Formula	System	Method	Remark	Log10 of the equilibrium fractional coverage by the intact molecule, ignoring reactions (250 °C)
bare W(110)	tetrakis(tert-butoxo)hafnium adsorbed on a full inhibitor layer of acetylacetone (enol) (bound by Hacac → C5H7O2* + ½ H2; 2.7 per nm²), 1.48 nm² cell, gas at 10 Pa	transition-state theory on r2SCAN+rVV10	not checked against measurements; with estimated vibrations	-9.4